{"formula": "Sr3OsO6", "sg": "P-1", "case": "neutral Sr vacancy (5-fold site), 30-atom cell", "xc": "HSE06 hybrid DFT", "remark": "doubtful: the cell, or its vacuum, may be too small for this result", "average DOS within approximately ±0.4 eV of the Fermi level [states/eV per atom]": 0.120}
{"formula": "AlCu2Ni", "sg": "No. 123", "case": "Zn-for-Al substitution (Zn(Al)), Zn doping level: 12.5%", "xc": "r2SCAN meta-GGA", "average DOS within approximately ±0.4 eV of the Fermi level [states/eV per atom]": 0.393}
{"formula": "AgMg2Y", "sg": "No. 216", "case": "neutral Ag-site vacancy (V(Ag)), simulation box of 32 atoms", "xc": "r2SCAN meta-GGA", "average DOS within approximately ±0.4 eV of the Fermi level [states/eV per atom]": 0.548}
{"formula": "Ge2Ni4Sc3Si2", "sg": "No. 71", "xc": "MGGAC", "average DOS within approximately ±0.4 eV of the Fermi level [states/eV per atom]": 0.472}
{"formula": "CN3Nb2Ti2", "sg": "No. 99", "xc": "SG4", "average DOS within approximately ±0.4 eV of the Fermi level [states/eV per atom]": 0.424}
{"formula": "ordered Ag3Ga0.5Al0.5", "sg": "No. 123", "xc": "DFT (PBEsol)", "average DOS within approximately ±0.4 eV of the Fermi level [states/eV per atom]": 0.289}
{"formula": "Ca2Ge4Pt3Ta", "sg": "No. 115", "case": "neutral Pt-site vacancy (V(Pt)) (8-fold site), simulation box of 30 atoms", "xc": "HSEsol", "average DOS within approximately ±0.4 eV of the Fermi level [states/eV per atom]": 0.339}
{"formula": "Bi2Mg", "sg": "No. 12", "case": "neutral Bi on the Mg site (Bi(Mg)), simulation box of 36 atoms", "xc": "HSE06 hybrid DFT", "remark": "doubtful: the cells may differ in a second way, such as a distortion that only some of them made, so their differences needn't come from the stated change", "average DOS within approximately ±0.4 eV of the Fermi level [states/eV per atom]": 0.380}
{"formula": "Ca3MgPd8", "sg": "R3m", "case": "Hf substituting for Ca (next to 3 Ca, 1 Mg and 12 Pd), 1 in 12", "xc": "HSE06 hybrid DFT", "average DOS within approximately ±0.4 eV of the Fermi level [states/eV per atom]": 0.413}
{"formula": "Y2BiO2", "sg": "I4/mmm", "case": "Se substituting for O, 1 in 10", "xc": "DFT-LDA", "average DOS within approximately ±0.4 eV of the Fermi level [states/eV per atom]": 0.136}
{"formula": "Hf3Si2", "sg": "No. 127", "case": "Ni-for-Hf substitution (Ni(Hf)) (4-fold site), 1-in-18 replacement", "xc": "vdW-DF3-opt2", "average DOS within approximately ±0.4 eV of the Fermi level [states/eV per atom]": 0.658}
{"formula": "MgPdGa", "sg": "I4mm", "case": "neutral Mg-on-Ga antisite, 27-atom cell", "xc": "DFT (PBEsol)", "average DOS within approximately ±0.4 eV of the Fermi level [states/eV per atom]": 0.304}
{"formula": "CoMnV6", "sg": "No. 123", "xc": "r2SCAN meta-GGA", "average DOS within approximately ±0.4 eV of the Fermi level [states/eV per atom]": 0.828}
{"formula": "Al3Hf2Ir", "sg": "No. 166", "xc": "optB88-vdW", "average DOS within approximately ±0.4 eV of the Fermi level [states/eV per atom]": 0.656}
{"formula": "Sr2Pt2InSn3", "sg": "P1", "xc": "DFT (PBEsol)", "average DOS within approximately ±0.4 eV of the Fermi level [states/eV per atom]": 0.368}
{"formula": "LaMg4Sr", "sg": "No. 216", "case": "neutral Mg self-interstitial (Mg(i)), simulation box of 24 atoms", "xc": "DFT (PBEsol)", "average DOS within approximately ±0.4 eV of the Fermi level [states/eV per atom]": 0.809}
{"formula": "LiNi2P2", "sg": "No. 139", "case": "Mg-for-Li substitution (Mg(Li)), 1-in-5 replacement", "xc": "r²SCAN+SOC", "average DOS within approximately ±0.4 eV of the Fermi level [states/eV per atom]": 0.483}
{"formula": "CaAgCu4", "sg": "F-43m", "xc": "HSE06 hybrid DFT", "average DOS within approximately ±0.4 eV of the Fermi level [states/eV per atom]": 0.323}
{"formula": "D019 Ir3W", "sg": "No. 194", "case": "Sb-for-W substitution (Sb(W)), Sb doping level: 16.7%", "xc": "DFT-LDA", "average DOS within approximately ±0.4 eV of the Fermi level [states/eV per atom]": 0.553}
{"formula": "NiPd12Sn3", "sg": "No. 123", "case": "neutral Pd-site vacancy (V(Pd)) (site 1 of 5), simulation box of 32 atoms", "xc": "r²SCAN+rVV10", "average DOS within approximately ±0.4 eV of the Fermi level [states/eV per atom]": 0.605, "spin polarization near the Fermi level [%]": -19.04, "total spin moment ms of the cell [μ_B]": 3.583, "maximum local spin moment [μ_B]": 1.087}
{"formula": "Co3Ga2Mn", "sg": "No. 164", "case": "neutral Co-site vacancy (V(Co)) (next to 4 Ga and 4 Mn), simulation box of 36 atoms", "xc": "r2SCAN meta-GGA", "remark": "doubtful", "average DOS within approximately ±0.4 eV of the Fermi level [states/eV per atom]": 0.623, "spin polarization near the Fermi level [%]": -0.15, "total spin moment ms of the cell [μ_B]": 30.03, "maximum local spin moment [μ_B]": 3.405}
{"formula": "AlPt9Ta2", "sg": "No. 123", "xc": "HISS", "average DOS within approximately ±0.4 eV of the Fermi level [states/eV per atom]": 0.441}
{"formula": "Co3Fe6NiPt2", "sg": "No. 99", "case": "Cu-for-Co substitution (Cu(Co)) (14-fold site), Cu doping level: 8.33%", "xc": "DFT (PBEsol)", "average DOS within approximately ±0.4 eV of the Fermi level [states/eV per atom]": 0.894, "spin polarization near the Fermi level [%]": -52.92, "total spin moment ms of the cell [μ_B]": 89.55, "maximum local spin moment [μ_B]": 2.942}
{"formula": "CuAl2-type NiTa2", "xc": "TASK", "average DOS within approximately ±0.4 eV of the Fermi level [states/eV per atom]": 0.785}